Task: estimate the HSE06 result for the (001) surface of orthorhombic perovskite MgNaF₃ (outermost layer 2 F, subsurface F, from the bulk band edges).
Answer: ionization energy 10.1 eV

Q: What does HSE06 give for the (011) surface of Mn₃Cs₂Te₄ [Ibam] (outermost layer Mn, subsurface Te, from the bulk band edges)?
A: The ionization energy is 5.9 eV.

Task: estimate the HSE06 result for the (100) surface of Sr₄GaCN₅ [P2₁/c] (outermost layer N, subsurface C, from the bulk band edges).
Answer: ionization energy 5.6 eV

Task: estimate the HSE06 result for the (110) surface of Ba2FeGe2O7 [P-421m] (ending in GeO over 2 O, from the bulk band edges).
Answer: ionization energy 4.8 eV

Task: estimate the r2SCAN+U result for the (10-1) surface of CsVF4 [P2/c] (ending in 3 F over 2 V, from the bulk band edges).
Answer: ionization energy 6.3 eV

Task: estimate the HSE06 result for the (010) surface of NbLi₅O₅ [C2/m] (outermost layer NbLi5O5, subsurface NbLi5O5, from the bulk band edges).
Answer: ionization energy 6.5 eV

Q: What does r2SCAN give for the (110) surface of CdCu₂SiTeSe₃ [Cm] (outermost layer a half-occupied layer of Te, subsurface Cd, from the bulk band edges)?
A: The ionization energy is 4.5 eV.

Task: estimate the HSE06 result for the (100) surface of half-Heusler TiIrSb [F-43m] (ending in half a plane of Ir over TiSb, from the bulk band edges).
Answer: ionization energy 4.7 eV

Q: What does r2SCAN+rVV10 give for the (010) surface of BaSrSiS4 [P21/m] (ending in half a plane of S over BaSrSiS2, from the bulk band edges)?
A: The ionization energy is 6.2 eV.

Task: estimate the HSE06 result for the (101̄4) surface of TbRbSe₂ [R3̄m] (outermost layer Se, subsurface RbTb, from the bulk band edges) (remark: 4f levels left out).
Answer: ionization energy 5.1 eV

Q: What does HSE06 give for the (101̄0) surface of SnZnMgF₆ [P312] (outermost layer Zn, subsurface 2 F, from the bulk band edges)?
A: The ionization energy is 7.0 eV.

Q: What does r2SCAN+U give for the (011) surface of beta-CoSO₄ (outermost layer O, subsurface a half-occupied layer of Co and O, from the bulk band edges)?
A: The ionization energy is 8.4 eV.

Q: What does r2SCAN+rVV10 give for the (114) surface of In₃AgAs₂S₂ [P4̄m2] (outermost layer In3AgAs2S2, subsurface In3AgAs2S2, from the bulk band edges)?
A: The ionization energy is 5.3 eV.

Task: estimate the r2SCAN result for the (010) surface of LaSO₄Cl [P2₁/c] (outermost layer O (out of SO₂), subsurface Cl, SO (out of SO₂), O, O, La, La, O, O and SO₂, from the bulk band edges).
Answer: ionization energy 8.8 eV

Task: estimate the HSE06 result for the (110) surface of GaO [Imm2] (outermost layer O, subsurface Ga, from the bulk band edges).
Answer: ionization energy 6.1 eV

Q: What does HSE06 give for the (001) surface of Ba₅Nb₂O₁₁ [C2/c] (outermost layer a half-occupied layer of O, subsurface Ba, from the bulk band edges)?
A: The ionization energy is 3.8 eV.